compound & symmetry & system & theory & result \\
\hline
F$_8$Ge$_2$Zr & C2/m & sheet, 1 layer & r2SCAN+rVV10 & electron affinity 2.31 eV \\
VW & Cmmm & - & PBEsol+DMFT & largest lasting moment of a d shell in the paramagnet 0.202 μB; largest instantaneous moment of a d shell 1.837 μB; mass enhancement of the quasiparticles 1.194 \\
Hf8NbC6 & C2/m & - & HSE03 & density of states within about 0.4 eV of the Fermi level 0.407 states/eV per atom \\
PtSi$_2$Ti$_2$ & P4/mbm & neutral interstitial B atom, 30-atom cell & optB88-vdW & density of states within about 0.4 eV of the Fermi level 0.564 states/eV per atom \\
CF$_2$N$_2$Sr$_2$ & P$\bar{3}$m1 & (11$\bar{2}$0) surface plane, 10.0 Å film & HSE06 & theoretical smallest direct gap 3.717 eV \\
Ge$_3$Se$_4$Sn$_3$Te$_2$ & Cm & - & MS2 & theoretical widest gap near the Fermi level 0.233 eV; theoretical gap between filled and empty levels 0.233 eV \\
BaZn2AlGe & I4mm & (100) surface, 11.1 Å film & PBEsol & work function 3.43 eV \\
Ca2Cu4Si3P & P4mm & - & HSE06 & density of states within about 0.4 eV of the Fermi level 0.200 states/eV per atom \\
stannite Cu$_2$HgSe$_4$Sn & I$\bar{4}$2m & B incorporated on the Sn sublattice, 1 in 4 & r2SCAN & substitution energy 1.31 eV \\
AlCTi$_3$ & Pm$\bar{3}$m & Br incorporated on the C sublattice, 25% Br & r2SCAN+SOC & density of states within about 0.4 eV of the Fermi level 0.763 states/eV per atom \\
Mg5Zr4 & I4/mmm & (100) surface, 9.8 Å film & r2SCAN & mean distance to the nearest neighbour 3.075 Å; distance between the film's outermost nuclei 8.088 Å; shortest distance between two atoms 3.008 Å \\
Ag$_2$CdSiTe$_4$ & I$\bar{4}$2m & - & MACE-MPA-0+D3(BJ) (machine-learned potential) & volume 31.1 Å³ per atom \\